First-principles data

* CdZnSe<sub>2</sub> (cadmium zinc selenide) (space group P-4m2), H at an interstitial site (H<sub>i</sub>): HSE06 hybrid DFT (+1/-1) charge transition level above the VBM 1.64 eV, (+1/-1) charge transition level below the CBM 0.20 eV
* Zr<sub>2</sub>N<sub>2</sub>Se (space group P6<sub>3</sub>/mmc), N-on-Se antisite (NSe): r2SCAN with HSE06 band edges (0/-1) charge transition level above the VBM 0.01 eV, (0/-1) charge transition level below the CBM 1.14 eV
* PdP2 (space group C2/c), S on P's site, in the growth that favours it most: r2SCAN with HSE06 band edges (remark: further charges may be stable) defect formation energy of the +1 charge state for E<sub>F</sub> at the valence band edge -0.01 eV, defect formation energy of the 0 charge state for E<sub>F</sub> at the valence band edge 0.98 eV, defect formation energy of the -1 charge state for E<sub>F</sub> at the valence band edge 2.27 eV
* Zr-Cu-Sn compound ZrCuSn<sub>2</sub> (space group P4/nmm), (100) face, terminated by ZrCuSn<sub>2</sub> over ZrCuSn<sub>2</sub>: r2SCAN meta-GGA scalar surface stress ½ Tr f (positive if tensile) 1.6 N/m
* KAuS<sub>5</sub> (potassium gold sulfide) (space group Ibam), S vacancy (VS), 16k position, fractional coordinates 0.21, 0.18, 0.11: r2SCAN with HSE06 band edges (remark: further charges may be stable; From another starting structure this defect rearranged the whole cell, so a lower form exists, its energies are upper limits, and its levels may be wrong) (+1/0) charge transition level above the VBM 0.23 eV, (+1/0) charge transition level below the CBM 2.38 eV
* B<sub>6</sub>C(10-11) slab (space group R-3m), terminated by half a layer of C over 2 B: r2SCAN meta-GGA work function 4.76 eV
* orthorhombic germanium monosulfide (space group Pnma), S vacancy (VS): HSE06 hybrid DFT (remark: further charges may be stable) (+2/0) charge transition level above the VBM 0.56 eV, (+2/0) charge transition level below the CBM 1.13 eV, (0/-1) charge transition level above the VBM 1.10 eV, (0/-1) charge transition level below the CBM 0.59 eV, (-1/-2) charge transition level above the VBM 1.20 eV, (-1/-2) charge transition level below the CBM 0.49 eV
* barium thiosilicate(101) slab (space group Pnma), terminated by 2 S over Ba and S, from the bulk band edges: r2SCAN+rVV10 ionization potential 5.18 eV
* rutile stannic oxide, vanadium interstitial migration, q=+3, unpaired electrons: 2: RPA+ on r2SCAN's orbitals (remark: this method missed its lab check) migration energy along the [0 0 1] direction 0.85 eV
* manganese aluminum germanide(210) slab (space group Pnma), terminated by MnAlGe over MnAlGe: r2SCAN meta-GGA work function 4.19 eV
* Y-Al compound Y<sub>5</sub>Al (space group P4/mmm), (101) face, terminated by Y over Y and YAl: r2SCAN meta-GGA surface energy γ 1.17 J/m^2
* 3R-TaSe2 (space group R3m), neutral Se vacancy, site 3a at 0 0 0.42, Se-rich: r2SCAN+rVV10 defect formation energy 2.54 eV
* HgZn<sub>3</sub>Te<sub>4</sub> (mercury zinc telluride) (space group Pmn2<sub>1</sub>), F at the Te position (FTe), under growth conditions most conducive to the defect, on the 2a site at (0, 0.82, 0.86): r2SCAN+rVV10 with HSE06 band edges (remark: further charges may be stable) formation energy with the Fermi level at midgap 1.42 eV
* Cd<sub>4</sub>Te<sub>3</sub>Se (space group Pmm2), Li at the Cd position (LiCd), on the 1b lattice site at 0, 0.5, 0.04: DD-RSH-CAM (remark: further charges may be stable) (0/-1) charge transition level above the VBM 0.19 eV, (0/-1) charge transition level below the CBM 1.59 eV
* HoTeO<sub>3</sub>Cl(101) slab (space group Pnma), terminated by O over Te and Cl, from the bulk band edges: r2SCAN meta-GGA (remark: 4f levels left out) ionization potential 7.56 eV
* Rh<sub>0.083</sub>Ga<sub>1.917</sub>Se<sub>3</sub> (space group Cc), chemically disordered alloy: r2SCAN meta-GGA heat of formation -0.66 eV atom⁻¹
* rutile germanium oxide (space group P4<sub>2</sub>/mnm), Ga–H complex (Ga<sub>Ge</sub>–H<sub>i</sub>): HSE06 hybrid DFT binding energy E<sub>b</sub> (positive if bound) for Fermi level at the valence band maximum 0.37 eV, binding energy E<sub>b</sub> (positive if bound) for Fermi level in the middle of the gap 0.60 eV, binding energy E<sub>b</sub> (positive if bound) for Fermi level at the conduction band minimum 0.60 eV, binding energy E<sub>b</sub> (positive if bound) for neutral pair from neutral constituents 4.11 eV
* zircon-type ZrSiO<sub>4</sub>, H interstitial migration, q=+1: r2SCAN meta-GGA migration energy along [0 0 1] 0.38 eV, migration barrier ΔE<sub>m</sub> in all three dimensions (upper limit) 0.77 eV
* UO2Cl2 (space group Pnma), Cl vacancy: HSE06 hybrid DFT (remark: further charges may be stable) (+1/0) charge transition level above the VBM 2.62 eV, (+1/0) charge transition level below the CBM 0.81 eV
* WFeB (space group Pnma), dilute Mn solute: r2SCAN meta-GGA (remark: it replaces Fe; with a chemical potential of 0.0 eV for the replaced atom) solution enthalpy referenced to the pure solute element -0.18 eV
* orthorhombic zirconium tungstate phosphate, Co at the Zr position (CoZr), in the growth environment that most promotes this defect: r2SCAN with HSE06 band edges (remark: further charges may be stable) defect formation energy of the +2 charge state for E<sub>F</sub> at the valence band edge 2.76 eV, defect formation energy of the +1 charge state for E<sub>F</sub> at the valence band edge 2.21 eV, defect formation energy of the 0 charge state for E<sub>F</sub> at the valence band edge 2.88 eV, defect formation energy of the -1 charge state for E<sub>F</sub> at the valence band edge 4.58 eV, defect formation energy of the -2 charge state for E<sub>F</sub> at the valence band edge 7.93 eV, defect formation energy of the -3 charge state for E<sub>F</sub> at the valence band edge 13.34 eV
* calcium metavanadate (space group C2/m), vanadium-on-Ca antisite: r2SCAN with HSE06 band edges zero-phonon line for electron capture in charge state +2 2.41 eV, reorganisation energy λ for electron capture by a centre of charge +2 0.53 eV, mean phonon energy E<sub>ph</sub> for capture of an electron by the +2 charge state 71 meV, lower bound to the Huang-Rhys S factor for electron capture at a centre in charge state +2 7.5, classical barrier height E<sub>b</sub> for radiationless electron capture at defect charge +2 1.67 eV, luminescence band maximum for radiative capture of an electron by the defect with charge +2 1.88 eV
* In<sub>2</sub>CuPSe<sub>2</sub>(001) slab (space group I-4m2), terminated by half a layer of Cu over Se: r2SCAN+rVV10 perpendicular relaxation of the outermost copper atoms away from the slab's central plane -1.18 Å
* Ti5Ga2C3 (space group R-3m), (0001) surface, ending in Ti over C: r2SCAN meta-GGA work function 4.70 eV